Calculated properties

GaAs (F-43m), interstitial H at the perfect screw dislocation, Burgers vector 1/2⟨110⟩, line along ⟨110⟩, core structure: glide set, reconstructed with a double period, one defect per 16.0 Å of line; HSE06 on r²SCAN geometries (remark: the same calculation in r2SCAN missed its lab check in Si); segregation energy to the dislocation for charge state +1, sign chosen so that positive means attraction 1.39 eV; segregation energy to the dislocation for charge state -1, sign chosen so that positive means attraction 1.55 eV
Si (Fd-3m), interstitial Ta at the Frank partial of vacancy type, Burgers vector 1/3⟨111⟩, line along ⟨110⟩, fault plane (111), core structure: 5/7 ring, with every atom fourfold, one defect per 15.4 Å of line; DFT (r2SCAN) (remark: this method missed its lab check); segregation energy to the dislocation for charge state 0, sign chosen so that positive means attraction 1.63 eV; segregation energy to the dislocation for charge state +1, sign chosen so that positive means attraction 1.62 eV; segregation energy to the dislocation for charge state -1, sign chosen so that positive means attraction 1.77 eV
SiC (P6_3mc), interstitial Li at the C core of the basal 90° Shockley partial, 4H polytype, Burgers vector 1/3⟨1-100⟩, line along ⟨11-20⟩, glide plane (0001), core structure: glide set, with the single-period reconstruction, one defect per 12.3 Å of line; DFT (r2SCAN) (remark: this method missed its lab check in Si; the clean core has a lower form, which was corrected for); segregation energy to the dislocation for charge state +1, sign chosen so that positive means attraction 0.85 eV
InP (F-43m), Mn on In's site at the In core of the 90° Shockley partial, Burgers vector 1/6⟨112⟩, line along ⟨110⟩, glide plane (111), core structure: glide set, with the double-period reconstruction, one defect per 16.7 Å of line; HSE06 on r²SCAN geometries (remark: the same calculation in r2SCAN missed its lab check in Si; includes the potential of a charged line, which depends on the cell); E_b to the dislocation, attraction positive, E_F − E_VBM = 64% of E_g, q = +1 at the core and -1 in the bulk 0.50 eV; segregation energy to the dislocation for charge state +1, sign chosen so that positive means attraction 2.16 eV; segregation energy to the dislocation for charge state -1, sign chosen so that positive means attraction -0.30 eV